Computed values

When trigonal AlSiO3 [P-31m] (+1% uniaxial strain along [1-100]) is calculated with DFT-r2SCAN (remark: doubtful), the CBM effective mass is 2.50 m_e. We ran GLLB-SC on C4H4O2 [P-1] (at 4 GPa) (remark: doubtful) and found that its CBM effective mass is 3.12 m_e. When monoclinic MgBe3Ge4P8 [C2] (-1.5% biaxial strain in the (001) plane) is calculated with DFT-HSE06 (remark: doubtful), the CBM effective mass is 0.33 m_e. When SiH4 [I-43m] (-1.6% biaxial strain in the (111) plane) is calculated with HSE06+D3 (remark: doubtful), the CBM effective mass is 0.89 m_e. When triclinic C20H16Br2 [P-1] (at 3 GPa) is calculated with vdW-DF2, the CBM effective mass is 1.42 m_e. We ran r2SCAN+D3(BJ) on monoclinic POF [P21] (+1.2% uniaxial strain along [001]) (remark: doubtful) and found that its CBM effective mass is 1.82 m_e. We ran DFT-r2SCAN on CdHg3MgSe5 [C2221] and found that its CBM effective mass is 0.04 m_e. When orthorhombic LiTaS3 [Pnma] (+3% biaxial strain in the (010) plane, other dimensions held) is calculated with DFT-r2SCAN, the CBM effective mass is 0.92 m_e. When orthorhombic ZnGeN2 [Pna21] (+2% uniaxial strain along [001], other dimensions held) is calculated with DFT-r2SCAN, the CBM effective mass is 0.18 m_e. We ran HLE16 on HgBe2Zn2STe4 [P1] and found that its CBM effective mass is 0.23 m_e. We ran DFT-r2SCAN on rhombohedral Hg3Zn2S5 [R3m] and found that its CBM effective mass is 0.07 m_e. When orthorhombic indium monosulfide (InS) [Pnnm] (+1% uniaxial strain along [001]) is calculated with PBEsol+D3(BJ) (remark: doubtful), the CBM effective mass is 0.45 m_e. Experimentally, unstrained InS (orthorhombic, Pnnm) has an electron mass of 0.4 m_e. When tetragonal KAgTlAlS4 [I-4] is calculated with DFT-r2SCAN, the CBM effective mass is 0.30 m_e. When monoclinic C26H16Se2 [P2/c] is calculated with r2SCAN+D3(BJ), the CBM effective mass is 2.25 m_e. We ran WC on tetragonal Na2SeCl2Br4 [I4/m] and found that its CBM effective mass is 1.00 m_e. When trigonal Pb3Sn3S2Se4 [P-3m1] is calculated with DFT-HSE06 (remark: doubtful: the gap is so narrow that the bands may be inverted), the CBM effective mass is 0.11 m_e.